Calculated properties

According to HSE06, Ag2Ni (P-3m1) has a computed band gap of 0.00 eV.
At the LDA level, WS3 (Pbcn) shows a computed band gap of 0.84 eV.